We ran r2SCAN shifted to the HSE06 gap on La3Bi5O12 in I-43m and found that its onset of direct absorption at 10 per μm is 4.12 eV, its direct absorption at 589 nm is 0.00 per μm and its efficiency of an ideal solar cell 0.5 μm thick by direct absorption is 0.1 %.
We ran r2SCAN+U shifted to the HSE06 gap on ScVF₆ in #225 and found that its onset of direct absorption at 10 per μm is 6.00 eV, its direct absorption at 589 nm is 0.00 per μm and its efficiency of an ideal solar cell 0.5 μm thick by direct absorption is 0.3 %.
When RbMnPdCl₆ in #8 is calculated with r2SCAN+U+rVV10 shifted to the HSE06 gap, the onset of direct absorption at 10 per μm is 1.37 eV and the efficiency of an ideal solar cell 0.5 μm thick by direct absorption is 33.6 %.
We ran r2SCAN shifted to the HSE06 gap on Rb₂InNpO₆ in #225 and found that its onset of direct absorption at 10 per μm is 3.78 eV, its direct absorption at 589 nm is 0.00 per μm and its efficiency of an ideal solar cell 0.5 μm thick by direct absorption is 1.7 %.
We ran r2SCAN shifted to the HSE06 gap on Sr₂CaTeO₆ in #225 and found that its onset of direct absorption at 10 per μm is 6.73 eV, its direct absorption at 589 nm is 0.00 per μm and its efficiency of an ideal solar cell 0.5 μm thick by direct absorption is 0.0 %.
We ran r2SCAN+rVV10 shifted to the HSE06 gap on Cs₂NaCmCl₆ in #225 and found that its onset of direct absorption at 10 per μm is 6.58 eV, its direct absorption at 589 nm is 0.00 per μm and its efficiency of an ideal solar cell 0.5 μm thick by direct absorption is 0.0 %.
When Y2S3 in Ia-3 is calculated with r2SCAN+rVV10 shifted to the HSE06 gap, the onset of direct absorption at 10 per μm is 4.06 eV, the direct absorption at 589 nm is 0.00 per μm and the efficiency of an ideal solar cell 0.5 μm thick by direct absorption is 0.4 %.
We ran r2SCAN shifted to the HSE06 gap on Ca3HgF8 in Pm-3m and found that its onset of direct absorption at 10 per μm is 6.73 eV, its direct absorption at 589 nm is 0.00 per μm and its efficiency of an ideal solar cell 0.5 μm thick by direct absorption is 0.0 %.